Relaxed structures from a DFT study of Si2Cl6 adsorbed on Si-terminated tetragonal MoSi2(112) precovered with 6.5 Cl per nm²

They can include metastable forms and reference structures, such as a clean host or a free molecule. Learned potentials proposed many of the starting structures, and made any amorphous part.

A slab (Cl8Mo24Si60), relaxed in rev-vdW-DF2 with the first 48 atoms held:
92
Lattice="12.8556 0 0 -3.222 9.6417 0 0 0 25" pbc="T T F"
Si 3.178 3.18 6
Si 9.606 3.18 6
Si -0.039 6.394 6
Si 6.389 6.394 6
Si 3.172 9.608 6
Si 9.6 9.608 6
Si 5.609 2.397 6.673
Si 12.036 2.397 6.673
Si 2.392 5.611 6.673
Si 8.82 5.611 6.673
Si -0.825 8.825 6.673
Si 5.603 8.825 6.673
Mo 1.581 1.583 7.321
Mo 8.009 1.583 7.321
Mo 4.793 4.797 7.321
Mo 11.22 4.797 7.321
Mo 1.576 8.011 7.321
Mo 8.004 8.011 7.321
Si 3.982 0.769 7.968
Si 10.41 0.769 7.968
Si 0.765 3.983 7.968
Si 7.193 3.983 7.968
Si 3.977 7.197 7.968
Si 10.404 7.197 7.968
Si 3.196 3.199 8.641
Si 9.624 3.199 8.641
Si -0.02 6.413 8.641
Si 6.407 6.413 8.641
Si 3.191 9.627 8.641
Si 9.619 9.627 8.641
Mo 5.597 2.385 9.289
Mo 12.024 2.385 9.289
Mo 2.38 5.599 9.289
Mo 8.808 5.599 9.289
Mo -0.836 8.813 9.289
Mo 5.591 8.813 9.289
Si 1.57 1.571 9.937
Si 7.997 1.571 9.937
Si 4.781 4.785 9.937
Si 11.209 4.785 9.937
Si 1.564 7.999 9.937
Si 7.992 7.999 9.937
Si 4 0.787 10.609
Si 10.428 0.787 10.609
Si 0.784 4.001 10.609
Si 7.212 4.001 10.609
Si 3.995 7.215 10.609
Si 10.423 7.215 10.609
Mo 3.191 3.2 11.246
Mo 9.608 3.188 11.223
Mo -0.031 6.407 11.26
Mo 6.408 6.406 11.25
Mo 3.191 9.621 11.253
Mo 9.611 9.608 11.273
Si 5.619 2.394 11.864
Si 2.408 5.607 11.862
Si 8.764 5.657 11.866
Si -0.824 8.833 11.865
Si 5.619 8.809 11.881
Si 12 2.381 12.041
Si 8.023 1.593 12.607
Si -1.525 4.74 12.596
Si 1.606 1.621 12.676
Si 4.8 4.789 12.747
Si 1.608 8.012 12.756
Si 8.008 7.992 12.785
Mo 4.019 0.794 13.115
Mo 7.209 3.983 13.149
Mo 4.009 7.212 13.114
Mo 10.391 0.778 13.196
Mo 0.862 4.05 13.178
Mo -2.383 7.23 13.203
Si 3.206 3.148 13.816
Si 0.035 6.379 13.807
Si -3.064 9.562 13.788
Si 3.19 9.605 13.838
Si 6.398 6.319 13.875
Si 9.442 4.932 14.035
Si 5.587 2.471 14.478
Si 9.198 2.645 14.471
Si 2.574 5.623 14.47
Si -0.469 8.698 14.465
Si 5.691 8.726 14.501
Si 11.761 1.36 15.143
Cl -0.028 3.239 15.46
Cl 9.779 6.423 15.613
Cl 8.879 2.59 16.545
Cl -0.579 8.749 16.548
Cl 5.402 2.44 16.559
Cl 2.512 5.58 16.557
Cl 5.543 8.559 16.579
Cl 11.82 0.656 17.074

A slab (Cl8Mo24Si60), relaxed in rev-vdW-DF2 with the first 48 atoms held:
92
Lattice="12.8556 0 0 -3.222 9.6417 0 0 0 25" pbc="T T F"
Si 3.178 3.18 6
Si 9.606 3.18 6
Si -0.039 6.394 6
Si 6.389 6.394 6
Si 3.172 9.608 6
Si 9.6 9.608 6
Si 5.609 2.397 6.673
Si 12.036 2.397 6.673
Si 2.392 5.611 6.673
Si 8.82 5.611 6.673
Si -0.825 8.825 6.673
Si 5.603 8.825 6.673
Mo 1.581 1.583 7.321
Mo 8.009 1.583 7.321
Mo 4.793 4.797 7.321
Mo 11.22 4.797 7.321
Mo 1.576 8.011 7.321
Mo 8.004 8.011 7.321
Si 3.982 0.769 7.968
Si 10.41 0.769 7.968
Si 0.765 3.983 7.968
Si 7.193 3.983 7.968
Si 3.977 7.197 7.968
Si 10.404 7.197 7.968
Si 3.196 3.199 8.641
Si 9.624 3.199 8.641
Si -0.02 6.413 8.641
Si 6.407 6.413 8.641
Si 3.191 9.627 8.641
Si 9.619 9.627 8.641
Mo 5.597 2.385 9.289
Mo 12.024 2.385 9.289
Mo 2.38 5.599 9.289
Mo 8.808 5.599 9.289
Mo -0.836 8.813 9.289
Mo 5.591 8.813 9.289
Si 1.57 1.571 9.937
Si 7.997 1.571 9.937
Si 4.781 4.785 9.937
Si 11.209 4.785 9.937
Si 1.564 7.999 9.937
Si 7.992 7.999 9.937
Si 4 0.787 10.609
Si 10.428 0.787 10.609
Si 0.784 4.001 10.609
Si 7.212 4.001 10.609
Si 3.995 7.215 10.609
Si 10.423 7.215 10.609
Mo 3.206 3.196 11.246
Mo 9.609 3.199 11.239
Mo -0.035 6.408 11.26
Mo 6.408 6.395 11.282
Mo 3.202 9.632 11.258
Mo 9.617 9.609 11.262
Si 5.611 2.397 11.864
Si 12.004 2.402 11.892
Si 2.416 5.606 11.851
Si 8.754 5.66 11.884
Si -0.83 8.819 11.863
Si 5.623 8.834 11.876
Si 8.034 1.624 12.597
Si -1.476 4.742 12.579
Si 1.597 1.571 12.735
Si 4.789 4.776 12.716
Si 1.576 8.001 12.759
Si 8.018 8.021 12.779
Mo 4.01 0.776 13.112
Mo 0.845 3.999 13.128
Mo 3.978 7.221 13.102
Mo 10.432 0.807 13.172
Mo 7.223 3.939 13.239
Mo -2.383 7.254 13.215
Si 3.205 3.15 13.83
Si 0.032 6.351 13.843
Si 6.259 6.634 13.841
Si 3.188 9.589 13.828
Si 9.637 9.583 13.823
Si 9.547 4.867 13.987
Si -0.483 2.252 14.483
Si 5.619 2.29 14.474
Si 9.274 2.604 14.533
Si 2.494 5.629 14.464
Si -0.568 8.772 14.467
Si 5.543 8.958 14.523
Cl 6.722 5.246 15.44
Cl 9.834 6.371 15.581
Cl -0.397 2.3 16.566
Cl 5.438 2.291 16.554
Cl 8.938 2.574 16.59
Cl 2.529 5.623 16.55
Cl 5.594 8.692 16.598
Cl -0.652 8.781 16.552

A slab (Cl14Mo24Si62), relaxed in rev-vdW-DF2 with the first 48 atoms held:
100
Lattice="12.8556 0 0 -3.222 9.6417 0 0 0 30" pbc="T T F"
Si 3.178 3.18 6
Si 9.606 3.18 6
Si -0.039 6.394 6
Si 6.389 6.394 6
Si 3.172 9.608 6
Si 9.6 9.608 6
Si 5.609 2.397 6.673
Si 12.036 2.397 6.673
Si 2.392 5.611 6.673
Si 8.82 5.611 6.673
Si -0.825 8.825 6.673
Si 5.603 8.825 6.673
Mo 1.581 1.583 7.321
Mo 8.009 1.583 7.321
Mo 4.793 4.797 7.321
Mo 11.22 4.797 7.321
Mo 1.576 8.011 7.321
Mo 8.004 8.011 7.321
Si 3.982 0.769 7.968
Si 10.41 0.769 7.968
Si 0.765 3.983 7.968
Si 7.193 3.983 7.968
Si 3.977 7.197 7.968
Si 10.404 7.197 7.968
Si 3.196 3.199 8.641
Si 9.624 3.199 8.641
Si -0.02 6.413 8.641
Si 6.407 6.413 8.641
Si 3.191 9.627 8.641
Si 9.619 9.627 8.641
Mo 5.597 2.385 9.289
Mo 12.024 2.385 9.289
Mo 2.38 5.599 9.289
Mo 8.808 5.599 9.289
Mo -0.836 8.813 9.289
Mo 5.591 8.813 9.289
Si 1.57 1.571 9.937
Si 7.997 1.571 9.937
Si 4.781 4.785 9.937
Si 11.209 4.785 9.937
Si 1.564 7.999 9.937
Si 7.992 7.999 9.937
Si 4 0.787 10.609
Si 10.428 0.787 10.609
Si 0.784 4.001 10.609
Si 7.212 4.001 10.609
Si 3.995 7.215 10.609
Si 10.423 7.215 10.609
Mo 3.191 3.2 11.247
Mo 9.608 3.188 11.224
Mo -0.031 6.406 11.259
Mo 6.408 6.406 11.252
Mo 3.191 9.621 11.252
Mo 9.611 9.608 11.273
Si 5.618 2.396 11.865
Si 2.408 5.607 11.863
Si 8.764 5.656 11.868
Si -0.824 8.833 11.864
Si 5.619 8.808 11.88
Si 12 2.382 12.041
Si 8.022 1.592 12.604
Si -1.526 4.74 12.599
Si 1.607 1.621 12.676
Si 4.801 4.79 12.749
Si 1.608 8.011 12.754
Si 8.01 7.994 12.781
Mo 4.019 0.794 13.113
Mo 4.008 7.213 13.114
Mo 10.391 0.777 13.194
Mo 0.863 4.049 13.18
Mo 7.209 3.982 13.152
Mo -2.382 7.232 13.2
Si 3.208 3.148 13.817
Si 0.034 6.378 13.808
Si -3.063 9.562 13.789
Si 3.188 9.606 13.834
Si 6.396 6.323 13.878
Si 9.44 4.935 14.04
Si 5.594 2.457 14.483
Si 9.197 2.643 14.465
Si 2.574 5.623 14.473
Si -0.463 8.695 14.463
Si 5.672 8.743 14.501
Si 11.755 1.358 15.145
Cl -0.022 3.233 15.461
Cl 9.775 6.451 15.597
Cl 8.862 2.551 16.531
Cl -0.562 8.741 16.545
Cl 5.394 2.385 16.562
Cl 2.51 5.579 16.562
Cl 5.498 8.604 16.579
Cl 11.803 0.659 17.08
Cl 7.008 5.552 17.763
Cl 11.21 4.706 18.467
Cl 10.091 7.742 19.318
Si 7.769 5.056 19.598
Si 10.004 5.743 19.761
Cl 7.635 3.034 19.893
Cl 6.7 6.033 21.047
Cl 10.659 5.43 21.675

A slab (Cl14Mo24Si62), relaxed in rev-vdW-DF2 with the first 48 atoms held:
100
Lattice="12.8556 0 0 -3.222 9.6417 0 0 0 30" pbc="T T F"
Si 3.178 3.18 6
Si 9.606 3.18 6
Si -0.039 6.394 6
Si 6.389 6.394 6
Si 3.172 9.608 6
Si 9.6 9.608 6
Si 5.609 2.397 6.673
Si 12.036 2.397 6.673
Si 2.392 5.611 6.673
Si 8.82 5.611 6.673
Si -0.825 8.825 6.673
Si 5.603 8.825 6.673
Mo 1.581 1.583 7.321
Mo 8.009 1.583 7.321
Mo 4.793 4.797 7.321
Mo 11.22 4.797 7.321
Mo 1.576 8.011 7.321
Mo 8.004 8.011 7.321
Si 3.982 0.769 7.968
Si 10.41 0.769 7.968
Si 0.765 3.983 7.968
Si 7.193 3.983 7.968
Si 3.977 7.197 7.968
Si 10.404 7.197 7.968
Si 3.196 3.199 8.641
Si 9.624 3.199 8.641
Si -0.02 6.413 8.641
Si 6.407 6.413 8.641
Si 3.191 9.627 8.641
Si 9.619 9.627 8.641
Mo 5.597 2.385 9.289
Mo 12.024 2.385 9.289
Mo 2.38 5.599 9.289
Mo 8.808 5.599 9.289
Mo -0.836 8.813 9.289
Mo 5.591 8.813 9.289
Si 1.57 1.571 9.937
Si 7.997 1.571 9.937
Si 4.781 4.785 9.937
Si 11.209 4.785 9.937
Si 1.564 7.999 9.937
Si 7.992 7.999 9.937
Si 4 0.787 10.609
Si 10.428 0.787 10.609
Si 0.784 4.001 10.609
Si 7.212 4.001 10.609
Si 3.995 7.215 10.609
Si 10.423 7.215 10.609
Mo 3.191 3.2 11.247
Mo 9.608 3.188 11.224
Mo -0.03 6.406 11.26
Mo 6.408 6.406 11.252
Mo 3.191 9.621 11.252
Mo 9.611 9.608 11.273
Si 5.618 2.396 11.865
Si 2.408 5.607 11.863
Si 8.764 5.656 11.868
Si -0.824 8.833 11.864
Si 5.619 8.808 11.88
Si 12 2.382 12.041
Si 8.022 1.592 12.603
Si -1.526 4.74 12.599
Si 1.607 1.621 12.676
Si 4.801 4.79 12.748
Si 1.608 8.011 12.754
Si 8.01 7.993 12.782
Mo 4.019 0.793 13.113
Mo 4.008 7.213 13.114
Mo 10.391 0.776 13.194
Mo 0.862 4.049 13.18
Mo 7.208 3.981 13.152
Mo -2.382 7.231 13.201
Si 3.209 3.147 13.817
Si 0.034 6.378 13.808
Si -3.062 9.562 13.79
Si 3.188 9.605 13.834
Si 6.396 6.323 13.877
Si 9.44 4.935 14.041
Si 5.595 2.454 14.483
Si 9.198 2.643 14.463
Si 2.576 5.621 14.473
Si -0.464 8.695 14.463
Si 5.672 8.743 14.501
Si 11.755 1.357 15.145
Cl -0.023 3.233 15.461
Cl 9.779 6.447 15.599
Cl 8.859 2.546 16.529
Cl -0.564 8.741 16.546
Cl 5.391 2.375 16.561
Cl 2.514 5.578 16.562
Cl 5.496 8.606 16.579
Cl 11.803 0.659 17.08
Cl 6.987 5.54 17.725
Cl 11.178 4.662 18.494
Cl 10.062 7.707 19.312
Si 7.72 5.035 19.569
Si 9.956 5.71 19.764
Cl 7.569 3.015 19.861
Cl 6.637 6.018 21.004
Cl 10.575 5.402 21.69

A slab (Cl14Mo24Si62), relaxed in rev-vdW-DF2 with the first 48 atoms held:
100
Lattice="12.8556 0 0 -3.222 9.6417 0 0 0 30" pbc="T T F"
Si 3.178 3.18 6
Si 9.606 3.18 6
Si -0.039 6.394 6
Si 6.389 6.394 6
Si 3.172 9.608 6
Si 9.6 9.608 6
Si 5.609 2.397 6.673
Si 12.036 2.397 6.673
Si 2.392 5.611 6.673
Si 8.82 5.611 6.673
Si -0.825 8.825 6.673
Si 5.603 8.825 6.673
Mo 1.581 1.583 7.321
Mo 8.009 1.583 7.321
Mo 4.793 4.797 7.321
Mo 11.22 4.797 7.321
Mo 1.576 8.011 7.321
Mo 8.004 8.011 7.321
Si 3.982 0.769 7.968
Si 10.41 0.769 7.968
Si 0.765 3.983 7.968
Si 7.193 3.983 7.968
Si 3.977 7.197 7.968
Si 10.404 7.197 7.968
Si 3.196 3.199 8.641
Si 9.624 3.199 8.641
Si -0.02 6.413 8.641
Si 6.407 6.413 8.641
Si 3.191 9.627 8.641
Si 9.619 9.627 8.641
Mo 5.597 2.385 9.289
Mo 12.024 2.385 9.289
Mo 2.38 5.599 9.289
Mo 8.808 5.599 9.289
Mo -0.836 8.813 9.289
Mo 5.591 8.813 9.289
Si 1.57 1.571 9.937
Si 7.997 1.571 9.937
Si 4.781 4.785 9.937
Si 11.209 4.785 9.937
Si 1.564 7.999 9.937
Si 7.992 7.999 9.937
Si 4 0.787 10.609
Si 10.428 0.787 10.609
Si 0.784 4.001 10.609
Si 7.212 4.001 10.609
Si 3.995 7.215 10.609
Si 10.423 7.215 10.609
Mo 3.191 3.2 11.246
Mo 9.608 3.188 11.224
Mo -0.031 6.407 11.26
Mo 6.408 6.406 11.251
Mo 3.191 9.621 11.254
Mo 9.611 9.608 11.273
Si 5.618 2.394 11.865
Si 2.409 5.608 11.862
Si 8.765 5.656 11.868
Si -0.825 8.833 11.866
Si 5.618 8.808 11.881
Si 12.001 2.382 12.039
Si 8.022 1.591 12.602
Si -1.527 4.741 12.599
Si 1.606 1.62 12.676
Si 4.8 4.79 12.747
Si 1.608 8.013 12.755
Si 8.009 7.992 12.782
Mo 4.017 0.793 13.116
Mo 4.009 7.212 13.115
Mo 10.392 0.776 13.192
Mo 7.208 3.982 13.15
Mo 0.863 4.051 13.176
Mo -2.384 7.231 13.203
Si 3.206 3.149 13.815
Si 0.034 6.381 13.808
Si -3.067 9.563 13.79
Si 3.189 9.604 13.839
Si 6.398 6.318 13.877
Si 9.44 4.93 14.042
Si 5.585 2.467 14.48
Si 9.191 2.638 14.463
Si 2.57 5.626 14.472
Si -0.474 8.7 14.47
Si 5.697 8.722 14.502
Si 11.754 1.372 15.138
Cl -0.011 3.239 15.447
Cl 9.774 6.439 15.604
Cl 8.835 2.526 16.522
Cl 5.381 2.431 16.561
Cl 2.501 5.58 16.561
Cl 5.548 8.556 16.582
Cl -0.596 8.737 16.554
Cl 11.79 0.699 17.077
Cl 7.176 5.396 18.019
Cl -1.417 4.605 18.399
Cl 9.129 7.763 19.361
Si 8.322 5.899 19.639
Si 10.104 4.407 19.944
Cl 9.431 2.476 20.041
Cl 7.149 5.896 21.316
Cl 11.044 4.89 21.698

A slab (Cl14Mo24Si62), relaxed in rev-vdW-DF2 with the first 48 atoms held:
100
Lattice="12.8556 0 0 -3.222 9.6417 0 0 0 30" pbc="T T F"
Si 3.178 3.18 6
Si 9.606 3.18 6
Si -0.039 6.394 6
Si 6.389 6.394 6
Si 3.172 9.608 6
Si 9.6 9.608 6
Si 5.609 2.397 6.673
Si 12.036 2.397 6.673
Si 2.392 5.611 6.673
Si 8.82 5.611 6.673
Si -0.825 8.825 6.673
Si 5.603 8.825 6.673
Mo 1.581 1.583 7.321
Mo 8.009 1.583 7.321
Mo 4.793 4.797 7.321
Mo 11.22 4.797 7.321
Mo 1.576 8.011 7.321
Mo 8.004 8.011 7.321
Si 3.982 0.769 7.968
Si 10.41 0.769 7.968
Si 0.765 3.983 7.968
Si 7.193 3.983 7.968
Si 3.977 7.197 7.968
Si 10.404 7.197 7.968
Si 3.196 3.199 8.641
Si 9.624 3.199 8.641
Si -0.02 6.413 8.641
Si 6.407 6.413 8.641
Si 3.191 9.627 8.641
Si 9.619 9.627 8.641
Mo 5.597 2.385 9.289
Mo 12.024 2.385 9.289
Mo 2.38 5.599 9.289
Mo 8.808 5.599 9.289
Mo -0.836 8.813 9.289
Mo 5.591 8.813 9.289
Si 1.57 1.571 9.937
Si 7.997 1.571 9.937
Si 4.781 4.785 9.937
Si 11.209 4.785 9.937
Si 1.564 7.999 9.937
Si 7.992 7.999 9.937
Si 4 0.787 10.609
Si 10.428 0.787 10.609
Si 0.784 4.001 10.609
Si 7.212 4.001 10.609
Si 3.995 7.215 10.609
Si 10.423 7.215 10.609
Mo 3.191 3.2 11.246
Mo 9.608 3.188 11.224
Mo -0.031 6.407 11.26
Mo 6.408 6.406 11.251
Mo 3.191 9.621 11.254
Mo 9.611 9.608 11.273
Si 5.617 2.395 11.865
Si 2.409 5.608 11.862
Si 8.765 5.656 11.868
Si -0.825 8.833 11.866
Si 5.618 8.808 11.881
Si 12.001 2.382 12.039
Si 8.022 1.591 12.602
Si -1.527 4.741 12.598
Si 1.606 1.62 12.676
Si 4.8 4.79 12.747
Si 1.608 8.013 12.755
Si 8.008 7.992 12.782
Mo 4.017 0.793 13.116
Mo 4.009 7.212 13.115
Mo 10.392 0.776 13.192
Mo 7.208 3.982 13.15
Mo 0.863 4.051 13.176
Mo -2.384 7.231 13.203
Si 3.206 3.149 13.815
Si 0.034 6.381 13.808
Si -3.067 9.563 13.79
Si 3.189 9.604 13.839
Si 6.398 6.318 13.877
Si 9.44 4.931 14.042
Si 5.586 2.467 14.48
Si 9.191 2.638 14.463
Si 2.569 5.626 14.472
Si -0.474 8.7 14.47
Si 5.697 8.723 14.502
Si 11.754 1.373 15.137
Cl -0.012 3.24 15.447
Cl 9.773 6.44 15.604
Cl 8.836 2.529 16.523
Cl 5.382 2.431 16.562
Cl 2.5 5.58 16.561
Cl 5.547 8.557 16.582
Cl -0.596 8.737 16.554
Cl 11.791 0.7 17.077
Cl 7.179 5.405 18.021
Cl -1.416 4.632 18.396
Cl 9.111 7.781 19.378
Si 8.318 5.909 19.645
Si 10.11 4.428 19.945
Cl 9.447 2.494 20.043
Cl 7.143 5.887 21.321
Cl 11.052 4.915 21.697

A slab (Cl14Mo24Si62), relaxed in rev-vdW-DF2 with the first 48 atoms held:
100
Lattice="12.8556 0 0 -3.222 9.6417 0 0 0 30" pbc="T T F"
Si 3.178 3.18 6
Si 9.606 3.18 6
Si -0.039 6.394 6
Si 6.389 6.394 6
Si 3.172 9.608 6
Si 9.6 9.608 6
Si 5.609 2.397 6.673
Si 12.036 2.397 6.673
Si 2.392 5.611 6.673
Si 8.82 5.611 6.673
Si -0.825 8.825 6.673
Si 5.603 8.825 6.673
Mo 1.581 1.583 7.321
Mo 8.009 1.583 7.321
Mo 4.793 4.797 7.321
Mo 11.22 4.797 7.321
Mo 1.576 8.011 7.321
Mo 8.004 8.011 7.321
Si 3.982 0.769 7.968
Si 10.41 0.769 7.968
Si 0.765 3.983 7.968
Si 7.193 3.983 7.968
Si 3.977 7.197 7.968
Si 10.404 7.197 7.968
Si 3.196 3.199 8.641
Si 9.624 3.199 8.641
Si -0.02 6.413 8.641
Si 6.407 6.413 8.641
Si 3.191 9.627 8.641
Si 9.619 9.627 8.641
Mo 5.597 2.385 9.289
Mo 12.024 2.385 9.289
Mo 2.38 5.599 9.289
Mo 8.808 5.599 9.289
Mo -0.836 8.813 9.289
Mo 5.591 8.813 9.289
Si 1.57 1.571 9.937
Si 7.997 1.571 9.937
Si 4.781 4.785 9.937
Si 11.209 4.785 9.937
Si 1.564 7.999 9.937
Si 7.992 7.999 9.937
Si 4 0.787 10.609
Si 10.428 0.787 10.609
Si 0.784 4.001 10.609
Si 7.212 4.001 10.609
Si 3.995 7.215 10.609
Si 10.423 7.215 10.609
Mo 3.191 3.2 11.246
Mo 9.608 3.188 11.224
Mo -0.031 6.407 11.26
Mo 6.408 6.406 11.251
Mo 3.191 9.621 11.254
Mo 9.611 9.608 11.272
Si 5.618 2.394 11.865
Si 2.409 5.608 11.862
Si 8.765 5.656 11.868
Si -0.825 8.833 11.866
Si 5.618 8.808 11.881
Si 12.001 2.382 12.039
Si 8.022 1.591 12.602
Si -1.526 4.741 12.599
Si 1.606 1.62 12.676
Si 4.8 4.79 12.747
Si 1.608 8.013 12.756
Si 8.008 7.992 12.782
Mo 4.017 0.793 13.116
Mo 4.009 7.212 13.115
Mo 10.392 0.776 13.192
Mo 7.209 3.982 13.15
Mo 0.863 4.051 13.176
Mo -2.385 7.231 13.203
Si 3.206 3.149 13.815
Si 0.033 6.381 13.808
Si -3.067 9.563 13.79
Si 3.189 9.605 13.839
Si 6.398 6.318 13.877
Si 9.44 4.93 14.042
Si 5.586 2.467 14.48
Si 9.191 2.638 14.463
Si 2.569 5.626 14.472
Si -0.475 8.7 14.47
Si 5.697 8.723 14.502
Si 11.754 1.372 15.138
Cl -0.011 3.239 15.447
Cl 9.771 6.441 15.603
Cl 8.838 2.528 16.523
Cl 5.383 2.431 16.562
Cl 2.5 5.581 16.561
Cl 5.547 8.557 16.582
Cl -0.597 8.737 16.554
Cl 11.792 0.697 17.077
Cl 7.181 5.398 18.027
Cl -1.408 4.646 18.386
Cl 9.098 7.778 19.397
Si 8.321 5.897 19.652
Si 10.126 4.43 19.94
Cl 9.481 2.489 20.04
Cl 7.151 5.853 21.331
Cl 11.072 4.924 21.688
